Computed values

r2SCAN+rVV10 gives cubic ZnSe(110)/orthorhombic La2TiO5(001) an ideal work of separation of 1.13 J m-2, a minimum atom–atom distance between film and substrate of 1.92 Å and an interface dipole potential of 1.89 eV.
r2SCAN+rVV10 with HSE06 band edges predicts that cubic Ge(111) covered by fergusonite PrNbO4(110), fit 2 (remark: 4f levels left out) has a band offset VBM(PrNbO4) − VBM(Ge) of -3.35 eV and a band offset CBM(PrNbO4) − CBM(Ge) of 1.21 eV.